* Au₄TiMg, (010) thin film, t_film ≈ 9 Å, surface ∥ parent {001}_tet: r²SCAN vacuum work function 4.98 eV